one-shot HSE06 on r2SCAN+rVV10 orbitals and geometries gives an isolated slab with 6 metal-atom layers built from bulk P21/c Hf0.5Zr0.5O2 in the (001) orientation (Hf/Zr alternating planes, 2×1 cell, bare surfaces, 2 Y_Hf and 1 V_O per 53 Å² cell, dopants in the subsurface cation layer of the face whose vacuum level was lower before doping) (remark: not checked against measurements) a solution energy with chemical potentials set by bixbyite-type Y2O3 and m-HfO2 of 0.476 eV per Y.
one-shot HSE06 on r2SCAN+rVV10 orbitals and geometries predicts that the 6-cation-layer CeO2(111) slab (fluorite, Fm-3m) in vacuum (1×2 cell, bare, 2 Y and 1 V_O per 102 Å² cell with Y substituted for Ce, dopants in the middle layers) (remark: not checked against measurements) has a solution energy (taking up bixbyite Y2O3 and giving off fluorite CeO2) of 0.347 eV per Y.
PBEsol on r2SCAN+rVV10 geometries predicts that a freestanding (111)-oriented ZrO2 thin film 6 cation layers thick, cut from the ferroelectric orthorhombic Pca2_1 phase (polar axis c, 1 OH⁻ on the positive face and 1 H⁺ on the negative face, with 2 Y for Zr and 1 O vacancy per 46 Å² cell, dopants in the middle layers) (remark: not checked against measurements) has a solution energy with chemical potentials set by bixbyite-type Y2O3 and m-ZrO2 of 0.190 eV per Y.
LDA on r2SCAN+rVV10 geometries predicts that a freestanding (100)-oriented HfO2 thin film 6 cation layers thick, cut from the ferroelectric orthorhombic Pca2_1 phase (polar axis c, 1×2 cell, bare, doped with 1 Y for Hf and 1 interstitial H per 51 Å² cell, dopants in the middle layers) (remark: not checked against measurements; the doped film is only metastable) has a solution energy for uptake of bixbyite Y2O3 and H2O and release of monoclinic HfO2 of -0.042 eV per Y and a vacuum-level step change abs(ΔE_vac(doped) − ΔE_vac(undoped)) of 0.23 eV.